zircon-type ZrSiO$_{4}$, substitutional phosphorus on the silicon site adjacent to substitutional nitrogen on the oxygen site (PSi–NO), charge state -2, Cs symmetry | RPBE at r²SCAN's lattice | bond length r(P–N) in the defect centre 1.576 Å